First-principles data

Task: estimate the RPBE result for Re at the coincidence-site interface formed by Ru(0001) and low (α) quartz SiO2(0001) with O termination (Γ = 1/0.82 atoms/nm², 13:4 interface supercell, twisted by 13.9°, SiO2 lattice strained -0.9% and -0.9%) (remark: not checked against measurements; an idealized interface, with no sites tried inside the SiO2).
Answer: segregation energy at the preferred site with respect to the substitutional position in bulk Ru (negative = exothermic) -0.28 eV